Compound; Space group; System; Theory; Remark; Result
tetragonal SrFe2As2(103) slab; I4/mmm, No. 139; Fe termination above As; r2SCAN; -; tensile surface stress averaged over directions 0.7 N/m
NiAs-type IrSn(0001) slab; P63/mmc, No. 194; Sn termination above Ir; r2SCAN; -; work function 3.6 eV
chalcopyrite BeSiAs2; I-42d; P on Si's site; DD-RSH-CAM; -; "transition level above valence band (+1/0) 1.37 eV; transition level below conduction band (+1/0) 0.31 eV"
CaMgSi2O6; C2/c; Al on Mg's site, in the growth that favours it most; r2SCAN with HSE06 band edges; -; formation energy with Fermi level in mid gap -0.64 eV
α-GeSe(100) slab; Pnma, No. 62; Ge termination above Se; r2SCAN+rVV10; -; outer atoms move out from slab middle (Ge) -0.04 Å
tetragonal Sc2MoO6(101) slab; P42/mnm, No. 136; ScO termination above O; r2SCAN; -; tensile surface stress averaged over directions -1.7 N/m
zeta-Nb2O5; -; small hole polaron; r2SCAN; -; "trapping energy 0.43 eV; level above valence band 1.44 eV; distortion energy 1.01 eV; hopping barrier 0.21 eV"
ferroelectric orthorhombic HfO2; -; La–Al complex (La_Hf–Al_Hf); r2SCAN; "the host may rearrange around Al_Hf–La_Hf(+1); the host may rearrange around Al_Hf–La_Hf(0)"; transition level above valence band (+1/0) -0.25 eV